DFT results

compound  space group  method  result  experiment
rhombohedral Fe$_6$Ge$_4$Li  R$\bar{3}$m  r2SCAN  density 7.27 g cm⁻³; energy relative to competing phases 0 meV per atom; atomisation energy per atom 4.21 eV per atom; N(E$_F$) 0.34 per eV per atom  Fe6Ge4Li (monoclinic, C2/m): density 7.1 g/cm³ (directly measured, not X-ray density)
rhombohedral Ag$_6$Zn$_7$  R$\bar{3}$m  r2SCAN  density 9.16 g cm⁻³; energy relative to competing phases -8 meV per atom; atomisation energy per atom 2.17 eV per atom; N(E$_F$) 0.22 per eV per atom  -
GaAsO4  P2/c  r2SCAN  density 6.18 g cm⁻³; atomisation energy per atom 4.46 eV per atom  GaAsO4 (hexagonal, P3121): density 4.2 g/cm³ (calculated from X-ray cell)
orthorhombic AgCa$_2$In  Pmma  r2SCAN  density 4.72 g cm⁻³; energy relative to competing phases 17 meV per atom; atomisation energy per atom 2.79 eV per atom; N(E$_F$) 0.57 per eV per atom  -